elemental silicon-I, N–C defect pair (N_i–C_Si), charge -1, Cs symmetry, local vibrational mode: the 2nd highest of 5 by r2SCAN -> harmonic wavenumber shift Δν for ¹⁵N-for-¹⁴N substitution at the defect's nitrogen atom -0.9 cm-1, harmonic vibrational frequency shift on substituting ¹³C for the defect's ¹²C -19.1 cm-1
monoclinic hafnium(IV) oxide (space group P21/c), Zr–C defect pair (ZrHf–CO), charge +4, at a 3-fold site of O, C1 symmetry, local vibrational mode: the 2nd highest of 3, mainly a stretch of O-C by r2SCAN (remark: its lab check passed, but had no case like this) -> harmonic vibrational frequency shift on substituting ¹³C for the defect's ¹²C -30.8 cm-1, harmonic isotopic shift on replacing ¹⁶O with ¹⁸O at a site 1.32 Å from the defect's C -17.6 cm-1
4H-SiC (space group P63mc), N on C's site next to interstitial O, 4H polytype, charge +1, Cs symmetry, local vibrational mode: the 2nd highest of 2, in a phonon gap by r2SCAN (remark: its lab check passed, but had no case like this) -> harmonic wavenumber shift Δν for ¹⁵N-for-¹⁴N substitution at the defect's nitrogen atom -11.6 cm-1